First-principles data

AMSET without the carriers' screening of phonons (r2SCAN's bands fitted to HSE06's, with spin-orbit coupling) gives Mg2Ge2As3P (space group C2, No. 5) a Seebeck coefficient with 10¹⁹ electrons per cm³ at 900 K by AMSET of -455 μV/K, a rate at which polar phonons scatter electrons in the pure crystal at 900 K of 62.2 per ps, a share of polar phonons in the pure crystal's scattering of electrons at 900 K of 85 % and a conductivity with 10¹⁹ electrons per cm³ at 900 K by AMSET of 63 S/cm.
AMSET without the carriers' screening of phonons (r2SCAN's bands fitted to HSE06's, with spin-orbit coupling) gives Na2UTeO7 (space group Imma, No. 74) (temperature: 900, bands: hse06, carriers: electrons, doping: 19) a Seebeck coefficient with 10¹⁹ electrons per cm³ at 900 K by AMSET of -499 μV/K, a peak power factor with electrons at 900 K by AMSET of 0.6 μW/(cm K²), a peak power factor with electrons at 900 K by AMSET along the best axis of 1.1 μW/(cm K²), a ratio of the best axis's peak power factor with electrons at 900 K by AMSET to the worst axis's at that doping of 4.3 and a peak figure of merit with electrons at 900 K for an assumed lattice of 0.05.
AMSET without the carriers' screening of phonons (r2SCAN's bands fitted to HSE06's, with spin-orbit coupling) gives Cd2GeSiAs4 (space group I-4, No. 82) a Seebeck coefficient with 10¹⁹ electrons per cm³ at 900 K by AMSET of -161 μV/K and a rate at which polar phonons scatter electrons in the pure crystal at 900 K of 21.5 per ps.
AMSET, without screening, in r2SCAN with spin-orbit coupling predicts that MgBeSn2P4 (magnesium beryllium tin phosphide) (space group I-4, No. 82) (temperature: 900, carriers: electrons, doping: 19) has a Seebeck coefficient with 10¹⁹ electrons per cm³ at 900 K by AMSET of -483 μV/K.
AMSET without the carriers' screening of phonons (r2SCAN's bands fitted to HSE06's, with spin-orbit coupling) predicts that CdAlSbTe (space group R3m, No. 160) has a Seebeck coefficient with 10¹⁹ electrons per cm³ at 900 K by AMSET of -226 μV/K and a rate at which polar phonons scatter electrons in the pure crystal at 900 K of 51.1 per ps.
AMSET without the carriers' screening of phonons (r2SCAN's bands fitted to HSE06's, with spin-orbit coupling) gives rhombohedral As2Te3 a Seebeck coefficient with 10¹⁹ electrons per cm³ at 900 K by AMSET of -286 μV/K and a rate at which polar phonons scatter electrons in the pure crystal at 900 K of 68.2 per ps.
AMSET without the carriers' screening of phonons (r2SCAN's bands fitted to HSE06's, with spin-orbit coupling) predicts that chalcopyrite CdSiAs2 (space group I-42d) has a Seebeck coefficient with 10¹⁹ electrons per cm³ at 900 K by AMSET of -374 μV/K, a rate at which polar phonons scatter electrons in the pure crystal at 900 K of 53.9 per ps, a share of polar phonons in the pure crystal's scattering of electrons at 900 K of 86 % and a conductivity with 10¹⁹ electrons per cm³ at 900 K by AMSET of 108 S/cm.
AMSET without the carriers' screening of phonons (r2SCAN's bands fitted to HSE06's, with spin-orbit coupling) predicts that LiCuIn2Te4 (lithium copper indium telluride) (space group I-4, No. 82) has a Seebeck coefficient with 10¹⁹ electrons per cm³ at 900 K by AMSET of -261 μV/K, a rate at which polar phonons scatter electrons in the pure crystal at 900 K of 82.1 per ps and a share of polar phonons in the pure crystal's scattering of electrons at 900 K of 90 %.
AMSET without the carriers' screening of phonons (r2SCAN's bands fitted to HSE06's, with spin-orbit coupling) predicts that stannite Cu2ZnSiTe4 (space group I-42m) has a Seebeck coefficient with 10¹⁹ electrons per cm³ at 900 K by AMSET of -330 μV/K and a rate at which polar phonons scatter electrons in the pure crystal at 900 K of 41.3 per ps.
AMSET without the carriers' screening of phonons (r2SCAN's bands fitted to HSE06's, with spin-orbit coupling) gives Zn2GeSiAs4 (space group I-4) a Seebeck coefficient with 10¹⁹ electrons per cm³ at 900 K by AMSET of -350 μV/K, a rate at which polar phonons scatter electrons in the pure crystal at 900 K of 28.2 per ps, a share of polar phonons in the pure crystal's scattering of electrons at 900 K of 76 % and a conductivity with 10¹⁹ electrons per cm³ at 900 K by AMSET of 193 S/cm.
AMSET without the carriers' screening of phonons (r2SCAN's bands fitted to HSE06's, with spin-orbit coupling) gives Li2SnSe3 (space group Cc) a Seebeck coefficient with 10¹⁹ electrons per cm³ at 900 K by AMSET of -332 μV/K, a rate at which polar phonons scatter electrons in the pure crystal at 900 K of 302.2 per ps and a share of polar phonons in the pure crystal's scattering of electrons at 900 K of 86 %.
AMSET without the carriers' screening of phonons (r2SCAN's bands fitted to HSE06's, with spin-orbit coupling) gives BaSrMgP2 (barium strontium magnesium phosphide) (space group Cmc21, No. 36) (temperature: 900, bands: hse06, carriers: electrons, doping: 19) a Seebeck coefficient with 10¹⁹ electrons per cm³ at 900 K by AMSET of -346 μV/K, a peak power factor with electrons at 900 K by AMSET of 5.7 μW/(cm K²), a peak power factor with electrons at 900 K by AMSET along the best axis of 12.0 μW/(cm K²), a ratio of the best axis's peak power factor with electrons at 900 K by AMSET to the worst axis's at that doping of 9.3 and a peak figure of merit with electrons at 900 K for an assumed lattice of 0.37.
AMSET without the carriers' screening of phonons (r2SCAN's bands fitted to HSE06's, with spin-orbit coupling) predicts that PbZrO4 (lead zirconium oxide) (space group P2/c, No. 13) (temperature: 900, bands: hse06, carriers: electrons, doping: 19) has a Seebeck coefficient with 10¹⁹ electrons per cm³ at 900 K by AMSET of -421 μV/K, a peak power factor with electrons at 900 K by AMSET of 5.6 μW/(cm K²), a peak power factor with electrons at 900 K by AMSET along the best axis of 7.8 μW/(cm K²), a ratio of the best axis's peak power factor with electrons at 900 K by AMSET to the worst axis's at that doping of 3.9 and a peak figure of merit with electrons at 900 K for an assumed lattice of 0.38.
AMSET without the carriers' screening of phonons (r2SCAN's bands fitted to HSE06's, with spin-orbit coupling) gives Cu2InAlSe4 (copper indium aluminum selenide) (space group I-4, No. 82) a Seebeck coefficient with 10¹⁹ electrons per cm³ at 900 K by AMSET of -204 μV/K, a rate at which polar phonons scatter electrons in the pure crystal at 900 K of 64.4 per ps and a share of polar phonons in the pure crystal's scattering of electrons at 900 K of 93 %.
AMSET without the carriers' screening of phonons (r2SCAN's bands fitted to HSE06's, with spin-orbit coupling) predicts that AlSiS (space group R-3m, No. 166) (temperature: 900, bands: hse06, carriers: electrons, doping: 19) has a Seebeck coefficient with 10¹⁹ electrons per cm³ at 900 K by AMSET of -477 μV/K, a peak power factor with electrons at 900 K by AMSET of 23.0 μW/(cm K²), a peak power factor with electrons at 900 K by AMSET along the best axis of 26.8 μW/(cm K²), a ratio of the best axis's peak power factor with electrons at 900 K by AMSET to the worst axis's at that doping of 1.8 and a peak figure of merit with electrons at 900 K for an assumed lattice of 1.21.
AMSET without the carriers' screening of phonons (r2SCAN's bands fitted to HSE06's, with spin-orbit coupling) gives MgBe2Te3 (magnesium beryllium telluride) (space group Cmc21, No. 36) (temperature: 900, bands: hse06, carriers: electrons, doping: 19) a Seebeck coefficient with 10¹⁹ electrons per cm³ at 900 K by AMSET of -520 μV/K, a peak power factor with electrons at 900 K by AMSET of 44.9 μW/(cm K²), a peak power factor with electrons at 900 K by AMSET along the best axis of 50.3 μW/(cm K²), a ratio of the best axis's peak power factor with electrons at 900 K by AMSET to the worst axis's at that doping of 1.5 and a peak figure of merit with electrons at 900 K for an assumed lattice of 1.55.